DFT results

Crystal	Space group	Method	Remark	Result
LaNiP2	I-4m2, no. 119	r2SCAN	-	bulk modulus 113 GPa
rubidium dichromate (Rb2Cr2O7)	P-1, no. 2	r2SCAN	-	mean Bader charge (Rb) 0.91 e; mean Bader charge (Cr) 2.17 e; mean Bader charge (O) -0.88 e
Li2MnUSe4	P2/m, no. 10	r2SCAN	-	electron effective mass 4.40 m_e
ZrTiMoPt	F-43m	r2SCAN	-	elastic constant (C11) 326 GPa; elastic constant (C12) 119 GPa; elastic constant (C44) 68.9 GPa
CsMoF6	Immm	r2SCAN+U	-	mean Bader basin volume (Cs) 37.3 Å³; mean Bader basin volume (Mo) 8.9 Å³; mean Bader basin volume (F) 16.9 Å³
LaNi2Zn5	Immm, no. 71	r2SCAN	-	width of hyperbolic range 0.00 eV; mean interband ε2 from 800 to 2500 nm 53
Fe11Si	Cmmm, no. 65	r2SCAN	-	density 7.68 g/cm³
Rh5Ir4Zn	P4/mmm, no. 123	r2SCAN	-	resistivity times mean free path along worst axis 10.2 ×10⁻¹⁶ Ω m²
Ba12PtAu6	R-3, no. 148	r2SCAN	-	plasma frequency 1.54 eV; rms Fermi velocity 2.29 ×10⁵ m/s; resistivity times mean free path 50.8 ×10⁻¹⁶ Ω m²; lowest plasma frequency 1.42 eV; highest plasma frequency 1.75 eV; resistivity times mean free path along best axis 42.1 ×10⁻¹⁶ Ω m²
La3Rh3Ga8	C2/m, no. 12	r2SCAN	-	mean Bader charge (La) 1.43 e; mean Bader charge (Rh) -1.03 e; mean Bader charge (Ga) -0.15 e
SrCaAu	Pnma, no. 62	r2SCAN	-	unscreened plasma energy of free electrons 2.91 eV; least unscreened plasma energy over polarisations 2.62 eV; lowest plasmon 3.48 eV; width of clear window above plasmon 0.00 eV; plasmonic quality −ε1/ε2 at 633 nm 0.98; sunlight absorbed by an opaque piece 35 %
Ca3YTe4	Cmmm, no. 65	r2SCAN+rVV10	metallic, and in good metals electrons carry most of the heat	bulk over shear modulus 1.59; longitudinal sound speed 4.25 km/s; transverse sound speed 2.49 km/s; mean sound speed 2.76 km/s; Debye temperature 262 K; minimum lattice thermal conductivity 0.52 W/(m K)
La2RuPd3As4	P-4m2, no. 115	r2SCAN	-	states at the Fermi level per eV per atom of its element (La 5d) 0.35; states at the Fermi level per eV per atom of its element (La 4f) 0.058; states at the Fermi level per eV per atom of its element (Ru 4d) 0.77; states at the Fermi level per eV per atom of its element (Pd 4d) 0.16; states at the Fermi level per eV per atom of its element (As 4s) 0.023; states at the Fermi level per eV per atom of its element (As 4p) 0.19
YMgPt2Zn2	P-3m1, no. 164	r2SCAN	-	electrons per atom (filled shells, Y 4d) 2.2; band centre from the Fermi level (filled shells, Y 4d) -2.69 eV; electrons per atom (filled shells, Pt 5d) 9.3; band centre from the Fermi level (filled shells, Pt 5d) -3.38 eV; electrons per atom (filled shells, Zn 3d) 10; band centre from the Fermi level (filled shells, Zn 3d) -7.45 eV
V2(PO4)(P2O7)	P-1, no. 2	r2SCAN+U	-	electron density of states mass 11 m_e; effective density of conduction states at 300 K 8.9e+20 per cm³; distance to the next conduction band of its spin 0.03 eV; distance to the conduction bottom of the other spin 1.01 eV; hole mass 18 m_e; hole density of states mass 10 m_e
Sr2Zn3Al5	Ibam, no. 72	r2SCAN	-	plasma frequency 4.99 eV; rms Fermi velocity 7.85 ×10⁵ m/s; resistivity times mean free path 16.3 ×10⁻¹⁶ Ω m²; lowest plasma frequency 4.83 eV; highest plasma frequency 5.22 eV; resistivity times mean free path along best axis 15.5 ×10⁻¹⁶ Ω m²
Cr2As	P4/nmm, no. 129	r2SCAN	-	wavelength (dip in reflectance) 650 nm; reflectance (dip in reflectance) 40 %
MgInMoF6	P-31c, no. 163	r2SCAN+U	-	formation energy -2.88 eV/atom
Sc2TiPd9	P4/mmm	r2SCAN	-	unscreened plasma energy of free electrons 3.88 eV; lowest plasmon 9.17 eV; sunlight absorbed by an opaque piece 43 %; daylight through a 10 nm film 14 %; width of hyperbolic range 0.00 eV; mean interband ε2 from 800 to 2500 nm 15
Sr6Ir(CN2)2N3	P2_12_12, no. 18	r2SCAN	-	nearest neighbours (C–N) 1.23 Å; nearest neighbours (Ir–N) 1.94 Å; nearest neighbours (Sr–N) 2.54 Å
Ca5ZnGa2	I4/mcm, no. 140	r2SCAN	metallic, and in good metals electrons carry most of the heat	bulk over shear modulus 1.92; longitudinal sound speed 4.24 km/s; transverse sound speed 2.35 km/s; mean sound speed 2.62 km/s; Debye temperature 252 K; minimum lattice thermal conductivity 0.52 W/(m K)
SrCaCu2F8	I-4, no. 82	HSE06	-	theoretical band gap 5.14 eV
Na2TlInSe4	I-4	r2SCAN+rVV10	-	volume 30.1 Å³/atom
Mg2ZrCu	P4mm, no. 99	r2SCAN	-	absorption of a small sphere in water (400 to 700 nm) 14 μm²/μm³; absorption of a small sphere in water (700 to 1350 nm) 6.5 μm²/μm³